Computed values

Tl3Ca2USe6 (C2/m), at 300 K / r²SCAN+rVV10 / median mean free path Λ of thermal energy carriers 32 nm / median phonon group velocity (heat-carrying modes) 1.5 km s⁻¹ / thermal-conductivity-weighted median phonon lifetime 16 ps